Calculated properties

r²SCAN run on titanium phosphide (TiP4) (space group C2/c) finished: maximum local magnetic moment = 0.57 Bohr magnetons, magnetisation μ0M = 0.00 T, abs(P(EF)) = 0.0 %, energetic preference for ferromagnetism over the lowest-lying alternative ordering = -17 meV per magnetic atom